First-principles data

[r2SCAN+rVV10] C49-structured TiSi2 (111)–Rh (111) interface (remark: this method failed its lab check): contact angle = 42 degrees
[r2SCAN+rVV10] MoSi2 (001)–Ti (0001) interface (remark: this method failed its lab check): contact angle = 32 degrees
[r2SCAN+rVV10] CuAu(101) on Ni2Si(210) (Co2Si structure): contact angle = 27 degrees
[r2SCAN+rVV10] Hf-terminated SrHfO3 (101)–TiN (001) interface (remark: this method failed a lab check: a work of adhesion's change between two substrates): contact angle = 53 degrees
[r2SCAN+rVV10] IrO2 (110)–Au (111) interface: contact angle = 79 degrees
[r2SCAN+rVV10] VB (101)–TiN (001) interface (remark: the work of adhesion missed its lab check): contact angle = 0 degrees
[r2SCAN+rVV10] IrSi (010)–Cu (111) interface: contact angle = 29 degrees